DFT results

With r2SCAN with a full core hole, we obtain for the O atom (of those within 4 Å) whose 1s level changes most at an O vacancy (charge 0) in amorphous indium gallium zinc oxide with an atomic ratio of In:Ga:Zn = 5:1:6 (remark: such values missed their lab check; a learned potential made the glass; some sites may ionize in a larger cell; some sites include a lasting rearrangement of the glass) a site-averaged O K-edge XANES centroid for O coordinated by 2 In + 1 Ga + 1 Zn (3 sites, range 528–548 eV, broadening 1 eV, aligned to the experimental ZnO peak) of 538.37 eV, a spectral centroid E_c of the O K-edge absorption over 528–548 eV at 1 eV broadening, calibrated using the measured ZnO peak and averaged over the 5 sites with 1 In + 3 Zn coordination of 538.42 eV, an O K-edge onset shift relative to the same atom without the defect, averaged over 26 sites of -0.16 eV, a change in onset energy of an atom's O K-edge absorption on introducing the defect, lowest of 26 sites of -0.50 eV, a defect-induced shift of the O K-edge XAS onset for the same atom (highest of 26 sites) of 0.51 eV and a standard deviation (1σ) of the O K-edge absorption onset shift over 26 sites of 0.29 eV.

Calculations on a random O atom in amorphous In-Ga oxide (In:Ga = 1:1) (defect-free) with r2SCAN with half a core hole (remark: such values missed their lab check; a learned potential made the glass) yield a spectral centre of mass of the O K-edge absorption (528 to 548 eV, 1 eV smearing, calibrated using the measured peak of ZnO, maximum among 64 sites) of 539.42 eV, a 1σ width of the distribution of O K-edge spectral centroids over 64 absorbing sites of 0.33 eV, a spectral centroid E_c of the O K-edge absorption over 528–548 eV at 1 eV broadening, calibrated using the measured ZnO peak and averaged over the 15 sites with 2 In + 1 Ga coordination of 538.82 eV, a spectral centroid E_c of the O K-edge absorption over 528–548 eV at 1 eV broadening, calibrated using the measured ZnO peak and averaged over the 12 sites with 2 In + 2 Ga coordination of 538.98 eV, a site-averaged O K-edge XANES centroid for O coordinated by 3 In (7 sites, range 528–548 eV, broadening 1 eV, aligned to the experimental ZnO peak) of 538.34 eV and a spectral centroid E_c of the O K-edge absorption over 528–548 eV at 1 eV broadening, calibrated using the measured ZnO peak and averaged over the 6 sites with 3 In + 1 Ga coordination of 538.67 eV.